DFT results

- the reaction MoCl* → Mo* + Cl* on Mo(110) precovered with 14.3 Si per nm², 1.12 nm² cell: r2SCAN+rVV10//rev-vdW-DF2 (remark: the same calculation in rev-vdW-DF2 missed its lab check on clean surfaces' barriers; the surface itself rearranges; the barrier may be too high, as the path starts above the reactants' lowest state) activation barrier from the adsorbed reactant 0.53 eV, reverse activation barrier from the separately adsorbed products 0.44 eV